[ωB97M-V/SMD//B3LYP-D4] breaking of the Si-N bond of the SiN_x model cluster Si(NHSiH₃)(NH₂)₂-NHSiH₃ by the H₃PO₄/H₃O⁺ pair in water, associative route in 1 M pre-associated etchant with 3 extra explicit solvent waters (remark: this method missed its lab check): ΔE_elec of the adduct intermediate Int3 vs. separated reactants = -155.5 kJ/mol, electronic energy of the fourth transition structure (breaking of the Si–N bond) measured from the reactants at infinite separation = -124.8 kJ/mol, E_elec(PC) rel. to isolated reactants = -209.0 kJ/mol
[ωB97M-V/SMD//B3LYP-D4] aqueous oxidation of the Si-P bond of SiH2(OH)-PH2 (a cluster model of phosphorus-doped silicon) by H2SO5, stepwise oxidation mechanism, with 3 additional explicit waters, etchant as a preformed complex at 1 M (remark: this method missed its lab check): electronic energy of the third intermediate relative to the separated reactants (adduct after the oxidant has split) = -401.8 kJ/mol, electronic energy of the fourth transition structure (breaking of the Si–P bond) measured from the reactants at infinite separation = -401.9 kJ/mol, E_elec(PC) rel. to isolated reactants = -468.4 kJ/mol